Simulation summary

the elementary step HCHO* → CH2* + O* on O-covered Mo(110) with 10.7 preadsorbed O atoms per nm² (cell cross-section 1.12 nm^2) was studied in rev-vdW-DF2 (remark: this method missed its lab check on clean surfaces' barriers; the layer has a lower arrangement that the search missed; any barrier to entering the layer is left out), where its saddle-point energy with respect to the gaseous reactant equals -1.15 eV.
Within RPBE//rev-vdW-DF2, the reaction Ru(EtCp)2* → Ru(cyclo[C(CHCH3)CHCHCHCH])(EtCp)* + H* on Al-terminated RuAl(100) precovered with 14.9 Al per nm² (cell cross-section 1.61 nm^2) (remark: the barrier may be too high, as the path starts above the reactants' lowest state; the layer is metastable; only an estimate, as no saddle converged) is found to have a saddle-point energy with respect to the gaseous reactant of 2.12 eV and a change in transition-state energy from the clean surface, with both energies relative to the gas of 0.30 eV.
the reaction Ru(MeCp)2* → Ru(cyclo[C(CH2)CHCHCHCH])(MeCp)* + H* on Ru(0001) precovered with 7.5 O per nm² (cell cross-section 1.59 nm^2) was studied in r2SCAN+rVV10//rev-vdW-DF2 (remark: the same calculation in rev-vdW-DF2 missed its lab check on clean surfaces' barriers; the barrier may be too high, as the path starts above the reactants' lowest state; any barrier to entering the layer is left out), where its saddle-point energy with respect to the gaseous reactant equals -0.84 eV.
conversion of the ring species cyclo[CH2CH2CH2CH2CH2CH2CH2CH2]* to cyclo[CH2CH2CH2CH2CH2CH2CH2CH]* with release of H* onto Rh(100) was studied in RPBE//rev-vdW-DF2, where its saddle-point energy with respect to the gaseous reactant equals 1.21 eV.
Within r2SCAN+rVV10//rev-vdW-DF2, the step HI* → H* + I* on the Si-terminated NiSi2(111) surface with an I precoverage of 6.9 nm⁻² (cell cross-section 1.15 nm^2) (remark: the same calculation in rev-vdW-DF2 missed its lab check on clean surfaces' barriers; any barrier to entering the layer is left out) is found to have a saddle-point energy with respect to the gaseous reactant of 0.15 eV.
the elementary step SiHCl3* → SiHCl2* + Cl* on the Cl-precovered (9.0 per nm²) Si-terminated CoSi2(111) surface (cell cross-section 1.12 nm^2) was studied in RPBE//rev-vdW-DF2 (remark: the barrier may be too high, as the path starts above the reactants' lowest state; the saddle has no imaginary mode on a rigid slab; may include a further rebuilding of the surface; the saddle is mainly another motion than the bond's breaking), where its saddle-point energy with respect to the gaseous reactant equals 5.33 eV and its change in transition-state energy from the clean surface, with both energies relative to the gas equals 3.79 eV.
the reaction Ir(CH2CHCHCH2)(Cp)* → Ir(cyclo[CCHCHCHCH])(CH2CHCHCH2)* + H* on Ir(211) precovered with 7.7 CO per nm² (cell cross-section 1.82 nm^2) was studied in RPBE//rev-vdW-DF2, where its saddle-point energy with respect to the gaseous reactant equals 1.86 eV and its change in transition-state energy from the clean surface, with both energies relative to the gas equals 3.35 eV.
the reaction Ti(N(CH3)2)3(Cp)* → Ti(N(CH3)2)2(Cp)* + N(CH3)2* on Si-terminated C54-TiSi2(111) precovered with 7.7 CH3 per nm² (1.82 nm² cell) was studied in r2SCAN+rVV10//rev-vdW-DF2 (remark: the same calculation in rev-vdW-DF2 missed its lab check on clean surfaces' barriers; the barrier may be too high, as the path starts above the reactants' lowest state; the surface itself rearranges; the layer rearranges into a higher form than its reference, and a lower one may exist), where its saddle-point energy with respect to the gaseous reactant equals 1.36 eV.